amorphous InGaZnO4, O atom (bonded to 1 In and 3 Zn; 3.38 Å from the defect) at an O vacancy (charge +2; the missing O was bonded to 2 Ga and 1 Zn; nearest metals Zn at 1.8 Å, Ga at 2.2 Å, Ga at 2.3 Å, Zn at 2.9 Å and Zn at 3.4 Å) | LAK on r2SCAN geometries (remark: such values missed their lab check; a learned potential made the glass) | NQCC C_Q for ¹⁷O: -2.34 MHz
amorphous SiO2 with 4.1 OH per nm², N atom (in C11H24N3Zr; bonded to 2 C and Zr; N-C 1.44 to 1.45 Å, N-Zr 2.04 Å) of reacted ZrCp(NMe2)3 (turned into C11H24N3Zr (with H from the slab, on O)), coverage 0.69 per nm² | HSE06 ΔSCF on r2SCAN+rVV10 geometries (remark: not checked against measurements; one small patch, and a learned potential made the glass; the surface is metastable, as it has a lower form; other products may be lower) | ΔBE(N 1s) relative to N bound to 2 C and Zr in CpZr(NMe2)3 vapor: 0.37 eV